Within PBEsol, orthorhombic ScGeNO2 (I212121, orthorhombic) (at the lattice parameters of ScHfNO2) is found to have an electron band mass of 0.38 m₀.
Within AK13, orthorhombic SrLuCuS2Se (Cmcm, orthorhombic) is found to have an electron band mass of 0.72 m₀.